| formula | symmetry | case | functional | remark | result | experiment |
|---|---|---|---|---|---|---|
| monoclinic ordered GeI₀.₇₅Br₁.₂₅ | Cm | - | LDA | - | bulk modulus K 21 GPa | - |
| BaZrF6 | Fm-3m | on the lattice of SrZrF6 | r²SCAN | - | calculated lowest direct band-gap energy E_dir 8.060 eV | - |
| trigonal CaVZnF₆ | P312 | (0001)-plane biaxial strain: +1.2% | r²SCAN | without LO-TO splitting | highest-frequency Γ mode without LO–TO splitting 447 1/cm | - |
| tetragonal Ag₂HfZn₃ | P4/mmm | lattice parameters set to Mg₂HfZn₃ values | GGA-PBEsol | - | electronic DOS in a window of about ±0.2 eV centered on the Fermi energy 0.442 states/eV per atom; intraband plasma frequency ω_p (isotropic average) 5.608 eV; intraband plasma energy for polarisation parallel to the basal plane 5.918 eV; intraband plasma frequency ω_p (E ∥ c) 4.928 eV; orientation-averaged ρλ product 11.16 10⁻¹⁶ Ω m²; ρ_0λ within the basal plane 9.751 10⁻¹⁶ Ω m² | - |
| rhombohedral indium oxide (In₂O₃) | R-3 | - | r²SCAN | - | cell parameter a 5.551 Å; unit-cell edge length c 15.13 Å; density 6.851 g cm⁻³; average nearest-neighbor distance 2.121 Å; shortest In–X distance (X in the first shell) 2.105 Å; d_max from In to its first coordination shell 2.335 Å | In2O3 (Ia-3): density 7.2 g/cm³ |
| triclinic MgGaAlSeS₂Te | P1 | (001)-plane biaxial strain: +0.8% | r²SCAN+SOC | - | volume per atom 25.7 Å3/atom | - |
| cubic Y₆Al₂O | Fm-3m | - | r²SCAN | - | polycrystalline longitudinal sound velocity 5.093 km/s; S-wave velocity of the polycrystalline material 2.949 km/s; Debye temperature from elastic constants 336.4 K | - |
| theta-dinickel silicide | - | - | PET-OMat-S (machine-learned potential) | - | E_f -0.50 eV per atom | Ni2Si (δ, orthorhombic, Pnma): formation enthalpy -33.6 kcal/mol, or -0.486 eV/atom |